Computed values

formula; space group; theory; remark; ΔH_mix relative to ZnO (Fm-3m) and CdO (Fm-3m) [meV atom⁻¹]
cubic ordered Zn0.25Cd0.75O; Pm-3m; PBEsol; doubtful: the cell and its end members may not have kept one structure; 70.29
tetragonal ordered Zn0.5Cd0.5O; P4/mmm; SevenNet-0 (machine-learned potential); -; 92.02